{"formula": "AlInGa4P4As2", "sg": "Cm", "case": "P-site Si (SiP) (next to 1 Al and 3 Ga), substituted fraction x = 1/12", "xc": "PBEsol", "ΔE_sub [eV]": 1.7}
{"formula": "In3As2Sb", "sg": "P3m1", "xc": "PBEsol", "cell parameter a [Å]": 4.411, "unit-cell edge length c [Å]": 10.81}
{"formula": "CsRbTl2Cl6", "sg": "F-43m", "xc": "PBEsol+D3", "remark": "doubtful: it includes the strain energy of another functional's geometry", "formation energy referenced to the Fm-3m phases of CsTlCl3 and RbTlCl3 [meV per atom]": 0.058}
{"formula": "ordered In0.2Ga0.8As", "sg": "Imm2", "case": "(100) slab, film thickness 6.2 Å", "xc": "PBE", "IP [eV]": 5.0}
{"formula": "Y3Sc2AlN6", "sg": "P3m1", "case": "neutral Sc vacancy (VSc) (site 2 of 2), 36-atom host supercell", "xc": "PBE", "average outward displacement of the defect's nearest neighbors [Å]": 0.172, "largest atomic shift in the host crystal [Å]": 0.176}
{"formula": "ordered Sn0.25Si0.75O2", "sg": "Immm", "case": "neutral Sn-on-Si antisite defect (SnSi) (4-fold site), 36-atom host supercell", "xc": "HSE06", "calculated width of the largest electronic gap close to EF [eV]": 5.064, "calculated E_gap (HOMO-LUMO) [eV]": 5.064}
{"formula": "ZrTiSi2", "sg": "Pmn21", "case": "(100) surface, 5.6 Å film", "xc": "LDA", "E_vac − EF [eV]": 4.1}
{"formula": "ordered LiTa0.5Nb0.5O3", "sg": "R3", "case": "neutral Ta vacancy (VTa), 40-atom host supercell", "xc": "RPBE", "remark": "doubtful", "net spin magnetisation per cell [μB]": 5}
{"formula": "Li2MnCoAs2", "sg": "P-4m2", "case": "(001) slab, film thickness 6.2 Å", "xc": "PET-OMat-S (machine-learned potential)", "surface energy σ [J m⁻²]": 0.3}
{"formula": "PtPdS4", "sg": "P2/m", "case": "sheet, 2 layers", "xc": "LDA", "CBM depth below vacuum [eV]": 5.5}
{"formula": "TaW", "sg": "P2/m", "case": "(010) slab, film thickness 11.3 Å", "xc": "rev-vdW-DF2", "E_vac − EF [eV]": 5.0}
{"formula": "Ti3Ta3Ru4Cu2", "sg": "P-3m1", "case": "Ti-site Sc (ScTi) (14-fold site), Sc doping level: 16.7%", "xc": "r2SCAN", "cell parameter a [Å]": 4.393, "unit-cell edge length c [Å]": 10.83, "mean dopant-site bond length (CN = 14) [Å]": 2.905, "relative change in volume per atom [%]": 1.037}
{"formula": "HfZr2TiO8", "sg": "I-4", "xc": "PBE", "cell parameter a [Å]": 5.059, "unit-cell edge length c [Å]": 10.54}
{"formula": "NiAg2Al3", "sg": "P4/mmm", "case": "(110) slab, film thickness 4.2 Å", "xc": "LDA", "E_vac − EF [eV]": 4.4}
{"formula": "BiSbSTe2", "sg": "C2/m", "xc": "PBE+D3", "arithmetic mean of the Voigt and Reuss shear moduli [GPa]": 16.54, "Young's modulus (Voigt–Reuss–Hill average) [GPa]": 41.05}
{"formula": "Na2Au", "sg": "I4/mcm", "case": "(101) surface, 4.3 Å film", "xc": "PET-OMAD-S (machine-learned potential)", "surface energy σ [J m⁻²]": 0.4}